| Formula | Symmetry | System | Functional | Remark | Result |
|---|---|---|---|---|---|
| BaCaIn2Al2Te8 | No. 89 | (001) biaxial strain, ε = -1% | PBEsol | doubtful | one-third of the trace of the high-frequency dielectric tensor 9.711; n_∞ (orientational average) 3.116 |
| InGa4Sb5 | No. 82 | - | r²SCAN+rVV10 | - | computed smallest direct gap 0.404 eV |
| ZrSn2O6 | No. 162 | - | WC | - | computed energy gap 3.1 eV |
| A15 V3Sb | - | - | HSE06 | - | E_form -0.4 eV atom⁻¹ |
| Pt4S3Se5 | No. 156 | (0001) biaxial strain, ε = +1% | r2SCAN | - | density of states within about 0.4 eV of the Fermi energy 0.186 states/eV per atom |
| CuSn | No. 10 | - | HSE06 | - | density of states within about 0.4 eV of the Fermi energy 0.312 states/eV per atom |
| YCrF6 | Fm-3m | - | r2SCAN | - | ρ 3.131 g/cm^3; mean distance to the closest neighbouring atom 1.938 Å; lattice constant a 8.147 Å; mean distance between the chromium site and the 6 closest atoms 1.905 Å |
| hafnium disulphide | No. 186 | - | r²SCAN+rVV10 | - | volume 23 Å^3/atom |
| BaAg2SnS2Se2 | No. 5 | (001) in-plane biaxial strain of +2%, no out-of-plane cell relaxation | TM | - | E(ε) − E(0) 4.607 meV/atom; direction-averaged in-plane stress σ_ip (positive for tension) 1.468 GPa |
| C54 titanium digermanide | - | - | LDA | - | lowest q = 0 optical phonon frequency ν_opt (minus sign if imaginary) 92.49 cm^-1 |
| NaAg3Cl3Br | No. 123 | - | r2SCAN | - | electron band mass 0.29 m_0 |
| LiAgAl2 | No. 123 | in the unit cell of PdAgAl2 | r2SCAN | - | mean distance to the closest neighbouring atom 2.675 Å; mean distance between the lithium site and the 8 closest atoms 2.649 Å |
| BaLaZn2Si2 | P-3m1 | +2% biaxial strain in the (0001) plane | HSE06 | - | density of states within about 0.2 eV of the Fermi energy 0.490 states/eV per atom; E(ε) − E(0) 9.054 meV/atom; direction-averaged in-plane stress σ_ip (positive for tension) 2.708 GPa |
| VIrPd | No. 194 | in the unit cell of VIrCo | PBEsol+SOC | - | density of states within about 0.2 eV of the Fermi energy 0.896 states/eV per atom |
| Nb3Ru4Al | No. 65 | - | PBEsol | - | K_0 248 GPa |
| Cd3SeSTe | No. 20 | - | PBEsol | - | E_form -0.5 eV atom⁻¹ |
| V3Al | No. 123 | - | HSE06 | without LO-TO splitting | ω_max(Γ) 334 cm^-1 |
| GaAlAsSb | No. 25 | (001) biaxial strain, ε = -0.5% | HSE06 | - | computed energy gap 0.8 eV |
| Au2In2BiSb | P-4m2 | +3% biaxial strain in the (001) plane | r2SCAN | without LO-TO splitting | ω_max(Γ) 129 cm^-1 |
| zirconium(IV) chloride | No. 121 | - | PET-OMAD-S+D3(BJ) (machine-learned potential) | without LO-TO splitting | ω_max(Γ) 406 cm^-1 |
| kesterite Ag2ZnSiSe4 | - | - | r²SCAN+rVV10 | - | computed energy gap 1.3 eV |
| Pt3Al | No. 221 | (001) biaxial strain, ε = -3.6% | HSE06 | - | computed energy gap 0.0 eV |
| HfZrZnAg | No. 99 | - | r2SCAN | - | phonon-limited in-plane resistivity ρ_ab at 300 K 24.25 μΩ-cm; phonon resistivity ρ_ph parallel to c at T = 300 K 54.09 μΩ-cm; λ_ep 0.305; electron MFP at 300 K 6.983 nm |
| Co3Ni | No. 221 | at p = 4.5 GPa | revTPSS | - | computed energy gap 0.0 eV |
| CdHgS2 | No. 115 | at p = 4 GPa | r2SCAN | without LO-TO splitting | ω_max(Γ) 303 cm^-1 |
| HfTiS2Se2 | P1 | - | HSE06+D3(BJ) | - | computed energy gap 0.5 eV |
| AsSeI | No. 11 | - | MACE-MPA-0+D3(BJ) (machine-learned potential) | - | E_form -0.4 eV atom⁻¹ |
| AuNCO | Cmcm | on the lattice of AgNCO | evGW0@PBEsol | - | computed energy gap 1.8 eV |
| VW | No. 227 | in the unit cell of TaW | r2SCAN | - | lowest q = 0 optical phonon frequency ν_opt (minus sign if imaginary) 144.8 cm^-1 |
| BeZn3S2Se2 | No. 35 | (001) biaxial strain, ε = +1% | DD-PBE0 | - | computed smallest direct gap 3.357 eV |
| ZrIrCu | No. 63 | at p = 15 GPa | r2SCAN | without LO-TO splitting | ω_max(Γ) 263 cm^-1 |
| MgCuZn2 | No. 65 | - | PBEsol | doubtful: it relaxed to a cell whose proportions differ from the given one's by over 8% | lowest q = 0 optical phonon frequency ν_opt (minus sign if imaginary) 109.1 cm^-1 |